Computed values

When CaZnAsF (P4/nmm) is calculated with PBEsol, the volume per atom is 17 Å^3/atom.
When MgNiO2 (Pmmm) (uniaxial strain ∥ [001]: -4.5%) is calculated with PET-OMat-S (machine-learned potential), the volume per atom is 9 Å^3/atom.
When TaAl2 (P6/mmm) is calculated with EAM (force field) (remark: doubtful: it relaxed to a cell whose proportions differ from the given one's by over 8%), the volume per atom is 18 Å^3/atom.
When ordered HgS0.6Te0.4 (Imm2) is calculated with BEEF-vdW, the volume per atom is 32 Å^3/atom.